Simulation summary

Compound & Symmetry & Case & Theory & Calculated widest gap near the Fermi level [eV] & Calculated gap between filled and empty levels [eV] \\
\hline
Zn3Ga2Ge3N8 & No. 81 & C_N center (next to 1 Ga, 2 Ge and 1 Zn), 1 in 16 & r²SCAN+rVV10 & 1.306 & 0.000 \\
MgCd2Te3 & No. 9 & Ag_Cd center (site 2 of 2), 1 in 12 & HSE06 & 1.960 & 0.000 \\